trigonal ScAgP$_2$S$_6$ (space group P$\bar{3}$1c, no. 163), two-dimensional crystal, 2-layer | LDA | calculated band gap: 1.89 eV
orthorhombic ordered SnS$_{1.5}$Se$_{0.5}$ (space group Pmc2$_1$, no. 26), two-dimensional crystal, 1 ML | LDA (VWN) | calculated band gap: 0.92 eV